Calculated properties

## HfAu$_3$ [Pmmn], orientation-averaged, single crystal, fully diffuse surfaces, a < b
r2SCAN + a Boltzmann size-effect model results
remark: not checked against measurements; its bulk resistivity comes from a calculation that missed its lab check
thin-film resistivity at 295 K (5 nm thick): 39.5 μΩ cm
thin-film resistivity at 295 K (10 nm thick): 31.4 μΩ cm
thin-film resistivity at 295 K (20 nm thick): 27.3 μΩ cm
thin-film resistivity at 295 K (50 nm thick): 24.9 μΩ cm

## CoSi2 [Fm-3m], Bi migration by the vacancy mechanism, on Si's site, paired with a vacancy of Si
PBEsol on r2SCAN geometries results
remark: not checked against measurements; the host rearranges differently round the pair and the lone vacancy
solute-vacancy binding energy (positive if they attract): 1.58 eV

## amorphous Ga-Zn oxide (Ga:Zn = 1:2), O atom (bonded to 1 Ga and 2 Zn at 1.81 to 1.96 Å), defect-free, quenched sample 6
r²SCAN results
remark: such values missed their lab check; a learned potential made the glass
quadrupole coupling C_Q of ¹⁷O: 3.66 MHz
field-gradient asymmetry η: 0.81

## the reaction Rh(C2H4)2(Cp)* → Rh(cyclo[CCHCHCHCH])(C2H4)2* + H* on Rh(211) precovered with 1.7 (Cp) per nm², 1.78 nm² cell
optB88-vdW//rev-vdW-DF2 results
remark: the same calculation in rev-vdW-DF2 missed its lab check on clean surfaces' barriers; the layer rearranges into a higher form than its reference, and a lower one may exist; the search may have missed a lower arrangement of the layer
energy of the transition state relative to the gas-phase reactant: -1.62 eV

## substitutional B on the Ta site in amorphous TaB$_2$, unweighted average over sites
r²SCAN results
remark: a learned potential made the glass
Bader charge of B: -0.32 e
Bader volume of B: 8.8 Å³
magnetic moment of B: 0 μB
distance from B to its nearest atom: 1.73 Å

## diffusion of the pair of substitutional O and a vacancy on N sites along the Σ5 (310)[001] symmetric tilt grain boundary in rock-salt TiN
r²SCAN results
remark: not checked against measurements
migration barrier (along [001]): 3.13 eV
migration barrier (along [1-30]): 2.78 eV
migration barrier in the easiest direction minus the bulk's: -0.62 eV
migration barrier in the easiest direction minus the bulk's, plus the segregation energy: -1.62 eV

## initial complex formed between Ga(CH$_3$O)$_2$(CH$_3$) and CH$_3$OH in the gas phase before protolytic cleavage to Ga(CH$_3$O)$_3$ and CH$_4$, calculated as a singlet
ωB97X-D3(BJ) results
Ga-C distance (bond that the reaction breaks): 1.95 Å
Ga-C Mayer bond order (bond that the reaction breaks): 1.09
H-O distance (bond that the reaction breaks): 0.98 Å
H-O Mayer bond order (bond that the reaction breaks): 0.91
Ga-O distance (bond that the reaction forms): 2.11 Å
Ga-O Mayer bond order (bond that the reaction forms): 0.38

## SiF$_4$* → SiF$_3$* + F* on Si-terminated Mo$_3$Si(110) with 14.8 F nm⁻² preadsorbed, 1.35 nm² surface supercell
harmonic transition-state theory on rev-vdW-DF2 results
remark: this method missed its lab check on clean surfaces' barriers; the surface itself rearranges; the layer rearranges into a lower form than its reference; the layer has a lower arrangement that the search missed; the barrier may be too high, as the path starts above the reactants' lowest state; counts from the reactant's rearranged layer; the top may be too high, as its layer is in a higher form than the reactant's; may include a further rebuilding of the surface
log10 of the forward rate constant in s⁻¹ (200 °C): -16.4
log10 of the forward rate constant in s⁻¹ (300 °C): -11.7
log10 of the forward rate constant in s⁻¹ (400 °C): -8.3

## hafnium dioxide [Pca2$_1$], (Ta$_\text{Hf}$ + Sr$_\text{Hf}$) complex, charge 0, spin 1/2, about C1 symmetry, nucleus: Ta with 7 O at 1.85 to 2.27 Å, part of the defect, 3.71 Å from the atom with the most spin
PBEsol on HSE06 geometries results
remark: this charge is never the stable one; the electron may be partly the host's own
net spin on the atom (in its Voronoi cell): 0.000 electrons

## 3C-SiC (F-43m) with Tl on 6.25% of the C sites (3.0×10²¹ cm⁻³), periodic array of neutral dopants, at the undoped r2SCAN lattice, no spin-orbit coupling
r²SCAN results
remark: not checked against measurements
magnetic moment per dopant: 0.31 μB
magnetic moment on Tl: 0.06 μB
magnetic moment on Tl's neighbors: 0.05 μB

## hafnium disilicide(100) surface [Cmcm], C49 structure, axes c < a < b, 16.5 Å slab relaxed in the 1×1 cell, cut through an atomic plane whose atoms are split between the two faces, 1 Hf + 1 Si per cell outermost on one face and 1 Hf + 3 Si per cell on the other, face with 1 Hf + 1 Si per cell outermost, Si atom 1.79 Å below the outermost atom
r²SCAN results
remark: r2SCAN probably overstates the clean faces' magnetism
outward displacement from the bulk site: 0.05 Å
lateral displacement from the bulk site: 0.04 Å
Bader charge: -0.50 e
shortest Si-Si distance: 2.43 Å
atomic magnetic moment: 0.00 μB

## rock salt GaN with Be on 16.7% of the cation sites and Hf on 16.7% of the cation sites, stress-free, one quasi-random Ga32Be8Hf8N48 cell
LDA results
remark: not checked against measurements
lattice constant a: 4.241 Å

## post-reaction complex of the abstraction VCl$_4$ + SiCl$_3$ → VCl$_3$ + SiCl$_4$ in the gas phase, multiplicity = 3
PBE0-D3(BJ)//ωB97X-D3(BJ) results
remark: not checked against measurements
enthalpy at 298 K relative to the separated reactants: -212.7 kJ/mol

## initially clean hexagonal La$_2$O$_3$(0001) slab in which 5.8 O nm⁻² have each been replaced by 2 Cl, removal of one surface atom as LaCl3(g), surface unit cell of 1.20 nm²
r2SCAN+rVV10 results
remark: not checked against measurements; a rebuilt layer, which a real surface needn't reach; an upper bound
removal energy (at the easiest site found, with any ligands taken from the surface): 6.36 eV

## gallium(III) arsenide [F$\bar{4}$3m], Cd substituting for Ga at the Ga core of a 30° Shockley partial, Burgers vector 1/6⟨112⟩, line along ⟨110⟩, glide plane (111), core structure: glide set, with its core atoms paired along the line, one defect per 16.0 Å of line
r²SCAN results
distance from Cd to its nearest atom (in the bulk, charge -1): 2.58 Å
Löwdin charge of Cd (in the bulk, charge -1): 1.29 e

## Ni2Al3 [P-3m1], Ir migration by the vacancy mechanism, on Ni's site, paired with a vacancy of Ni
optB86b-vdW on r2SCAN geometries results
remark: the same calculation in r2SCAN missed its lab check
activation energy of diffusion at a fixed vacancy concentration: 2.92 eV